DFT results

[r2SCAN molecular dynamics] O/W(110) with 14.2 O per nm² added to the bare surface, one impact of a neutral 25 eV Ar atom, incident along the normal, aimed at a point 0.1 Å from the highest W atom, on a line that passes 1.59 Å from O 1.2 Å above the top and 1.61 Å from O 1.2 Å above the top, slab at 0 K, depths below the host's highest atom, negative above it (remark: one trajectory, not a mean): E_kin of the projectile at 1.2 fs = 25.03 eV, E_kin of the projectile at 7.1 fs = 24.88 eV, E_kin of the projectile at 13 fs = 23.67 eV, E_kin of the projectile at 19.1 fs = 18.86 eV, E_kin of the projectile at 27.2 fs = 5.63 eV, E_kin of the projectile at 30.4 fs = 0.73 eV
[r2SCAN molecular dynamics] GaN (0001) bearing three Cl atoms for each four Ga atoms of the top layer, one impact of a neutral 25 eV Xe atom, incident along the normal, on a line that passes 1.42 Å from Cl 1.8 Å above the top and 0.16 Å from Ga 0.1 Å below the top, slab at 0 K, depths below the host's highest atom, negative above it (remark: one trajectory, not a mean): E_kin of the projectile at 78.9 fs = 7.60 eV, E_kin of the projectile at 87.4 fs = 4.36 eV, E_kin of the projectile at 154.3 fs = 0.26 eV, E_kin of the projectile at 275 fs = 2.07 eV, E_kin of the projectile at 381.7 fs = 2.67 eV, E_kin of the projectile at 440.6 fs = 3.17 eV
[r2SCAN molecular dynamics] single layer of WS2, one impact of a neutral 15 eV Ar atom, incident along the normal, aimed at a point 0.1 Å from the highest atom, which is S, on a line that passes 0.10 Å from S at the top and 1.73 Å from W 1.6 Å below the top, slab at 0 K, depths below the host's highest atom, negative above it (remark: one trajectory, not a mean): E_kin of the projectile at 1.3 fs = 15.01 eV, E_kin of the projectile at 8.9 fs = 14.91 eV, E_kin of the projectile at 16.7 fs = 13.86 eV, E_kin of the projectile at 25.1 fs = 8.60 eV, E_kin of the projectile at 29.4 fs = 4.69 eV, E_kin of the projectile at 58.5 fs = 0.43 eV
[r2SCAN molecular dynamics] reconstructed bare β-Si3N4(0001), one impact of a neutral 25 eV Cl atom, incident along the normal, aimed at a point 0.1 Å from the highest Si atom, on a line that passes 0.10 Å from Si 0.6 Å below the top and 1.66 Å from N at the top, slab at 0 K, depths below the host's highest atom, negative above it (remark: one trajectory, not a mean): E_kin of the projectile at 63.7 fs = 0.59 eV, E_kin of the projectile at 96.8 fs = 0.70 eV, E_kin of the projectile at 173 fs = 0.47 eV, E_kin of the projectile at 200.7 fs = 1.26 eV, E_kin of the projectile at 225.7 fs = 1.07 eV, E_kin of the projectile at 295.9 fs = 0.19 eV
[r2SCAN molecular dynamics] bare monoclinic HfO2(-111), one impact of a neutral 50 eV Ar atom, incident at 75° from the normal, on a line that passes 0.52 Å from O at the top and 1.84 Å from Hf 0.9 Å below the top, slab at 0 K, depths below the host's highest atom, negative above it (remark: one trajectory, not a mean): E_kin of the projectile at 25.9 fs = 50.08 eV, E_kin of the projectile at 30.1 fs = 50.07 eV, E_kin of the projectile at 46.9 fs = 48.46 eV, E_kin of the projectile at 57.9 fs = 28.26 eV, E_kin of the projectile at 61.3 fs = 22.65 eV, E_kin of the projectile at 86.9 fs = 21.05 eV
[r2SCAN molecular dynamics] Cl-terminated Si(100)-(2×1) (one Cl per dimer atom), one impact of a neutral 25 eV Ne atom, incident along the normal, on a line that passes 1.91 Å from Si 1.2 Å below the top and 0.14 Å from Si 2.5 Å below the top, slab at 0 K, depths below the host's highest atom, negative above it (remark: one trajectory, not a mean): E_kin of the projectile at 351.2 fs = 0.20 eV
[r2SCAN molecular dynamics] bare Mo(110) surface, one impact of a neutral 25 eV Kr atom, incident along the normal, aimed at a point 0.1 Å from the highest Mo atom, on a line that passes 0.10 Å from Mo at the top and 1.47 Å from Mo 2.1 Å below the top, slab at 0 K, depths below the host's highest atom, negative above it (remark: one trajectory, not a mean): E_kin of the projectile at 79.9 fs = 1.12 eV, E_kin of the projectile at 119.8 fs = 1.39 eV, E_kin of the projectile at 155 fs = 1.43 eV, E_kin of the projectile at 191 fs = 1.42 eV
[r2SCAN molecular dynamics] bare amorphous InGaZnO4, one impact of a neutral 35 eV Ar atom, incident along the normal, aimed at a point 0.1 Å from the middle of the widest gap between the top atoms, on a line that passes 1.13 Å from O 1.8 Å below the top and 1.83 Å from Zn 2.4 Å below the top, slab at 0 K, depths below the host's highest atom, negative above it (remark: one trajectory, not a mean; a learned potential made the glass): E_kin of the projectile at 351 fs = 1.64 eV
[r2SCAN molecular dynamics] amorphous SiO2 with free OH at a surface density of 1.4 groups/nm², one impact of a neutral 25 eV Ne atom, incident along the normal, on a line that passes 0.34 Å from O 0.6 Å below the top and 1.46 Å from Si 1.2 Å below the top, slab at 0 K, at the moment of the greatest force on the projectile (remark: the total energy wasn't well conserved; one trajectory, not a mean; a learned potential made the glass): projectile's kinetic energy = 6.64 eV